Calculations on S diffusion along the Σ9 (114)[1-10] symmetric tilt grain boundary in bcc Mo with RPBE (remark: the same calculation in r2SCAN missed its lab check) yield a segregation energy from the energetically most favorable site in bulk molybdenum (negative if exothermic) of -2.55 eV.